| Crystal | Space group | Case | Functional | Result |
|---|---|---|---|---|
| WMo | R3 | biaxial ε$_{∥}$ = -1.2%, (10$\bar{1}$0) plane | r²SCAN | c 8.634 angstrom; density 14.62 g/cm^3; ⟨d$_{NN}$⟩ 2.581 angstrom; d$_{min}$(W–first shell) 2.508 angstrom; maximum first-shell bond length around tungsten 3.122 angstrom; strain perpendicular to the (10$\bar{1}$0) plane 1.254 % |
| Ti$_{8}$Si$_{5}$Ge$_{3}$ | P2/m | - | r²SCAN | D(E) averaged from about 0.4 eV below to about 0.4 eV above E$_{F}$ 0.513 states/eV per atom |
| filled skutterudite LaFe$_{4}$Sb$_{12}$ | - | biaxial ε$_{∥}$ = +0.75%, (111) plane | MACE-MPA-0 (machine-learned potential) | E(ε) − E(0) 1.327 meV atom⁻¹; direction-averaged in-plane stress σ$_{ip}$ (positive for tension) 1.242 GPa |
| HfSi2GeO8 | P-1 | - | MACE-MPA-0 (machine-learned potential) | formation energy per atom -2.7 eV/atom |